Calculations on TaSTe (F-43m, no. 216) with PET-OMAD-S (machine-learned potential) yield a formation enthalpy of -0.70 eV atom⁻¹.

With DFT-r2SCAN, we obtain for Sb_Pb in beta-PbO (Pbcm, no. 57) (1-in-16 replacement) (remark: doubtful: it includes the strain energy of another functional's geometry) a substitutional energy of 1.05 eV.

Calculations on SnGeC2 (P2_1/m, no. 11) with RPBE (remark: doubtful: it includes the strain energy of another functional's geometry) yield a mixing enthalpy with respect to R-3m GeC and R-3m SnC of 38.74 meV/atom.

With DFT-PBEsol, we obtain for F_N (next to 6 Mo) in Mo3VN4 (P-3m1, no. 164) (6.25% F-doped, under -1% (0001) epitaxial strain) a DOS within ~0.4 eV of EF of 0.455 states/eV per atom.

With WC, we obtain for InAu3 (Pmmn, no. 59) a calculated energy band gap of 0.00 eV.

Calculations on the CdHgSTe (11-20) surface (R3m, no. 160) (d_slab = 4.4 Å) with DFT-PBE yield an E_vac − E_VBM of 5.50 eV.

Calculations on the (11-20) surface of HgZnSe2 (P3m1) (6.2 Å film) with DFT-PBEsol yield an E_vac − E_CBM of 4.22 eV.

With DFT-PBEsol, we obtain for the ZnMgTe2 (11-20) surface (R3m, no. 160) (d_slab = 6.6 Å) an E_vac − E_CBM of 3.65 eV.

Calculations on the FeTeS (010) surface (P2_1/c, no. 14) (d_slab = 8.9 Å) with DFT-PBE (remark: doubtful) yield a specific surface energy of 0.39 J/m^2.

With DFT-PBEsol, we obtain for H_i^× in MoWTaP3 (P3m1, no. 156) (24-site supercell) a maximum host-atom displacement Δr_max of 0.028 Å.

Calculations on Ga2In4PNAs4 (C222, no. 21) with DFT (LDA) (remark: doubtful: the k-points may have missed a band edge, or a crossing of bands) yield a calculated electronic gap between occupied and empty levels of 0.020 eV.

Calculations on the (001) surface of ZrGeO4 (I41/a) (5.3 Å film) with PET-OMAD-S+D3(BJ) (machine-learned potential) yield a specific surface energy of 1.41 J/m^2.

Calculations on Co3Hf2GeSi3 (Amm2, no. 38) with MACE-MPA-0 (machine-learned potential) yield a K0 of 163 GPa.

Calculations on PdPtSe4 (P2_1/c, no. 14) with DFT-PBEsol yield a formation enthalpy of -0.27 eV atom⁻¹.

Calculations on Zn4CdSe3Te2 (R3m, no. 160) with DFT-PBEsol yield a K0 of 54 GPa.

Calculations on a 2D sheet of NbS2Br2 (P-1, no. 2) (2L) with rev-vdW-DF2 yield a calculated direct band gap of 1.502 eV.

With DFT (LDA), we obtain for a (100) film of YPO4 (about 10 Å thick, with Se for the outermost O) a calculated direct band gap of 1.726 eV.

With B3LYP, we obtain for Bi_Ge in GeSi3O8 (Immm, no. 71) (1-in-4 replacement) a calculated widest band gap in the vicinity of the Fermi level of 2.211 eV, a calculated electronic gap between occupied and empty levels of 1.313 eV and a highest spin moment of any atom of 0.160 μ_B.

Calculations on Bi_Pb in TiZrPb2O6 (Pmm2, no. 25) (dopant: Bi, 12.5%) with DFT-PBEsol (remark: doubtful: the moment doesn't fit the electron count, so bands are partly filled on this k-mesh) yield a calculated widest band gap in the vicinity of the Fermi level of 2.107 eV and a calculated electronic gap between occupied and empty levels of 0.000 eV.

Calculations on the NiFeB2 (010) surface (Amm2, no. 38) (d_slab = 8.6 Å) with RPBE (remark: doubtful) yield a WF of 4.26 eV.

Calculations on the AlGa2Sb3 (110) surface (C222_1, no. 20) (d_slab = 5.8 Å) with HSE06@PBE yield an E_vac − E_VBM of 4.59 eV.

Calculations on CaNaHSiO4 (P2_1, no. 4) with DFT-PBEsol yield a formation enthalpy of -2.53 eV atom⁻¹.

With DFT-PBE, we obtain for the Al2PSb (11-20) surface (R3m, no. 160) (d_slab = 4.1 Å) a specific surface energy of 0.46 J/m^2.

In the lab, TiN (Fm-3m) shows a work function of 4.7 eV. Calculations on the (110) facet of osbornite (TiN) (d_slab = 5.9 Å) with PW91 yield a WF of 2.97 eV.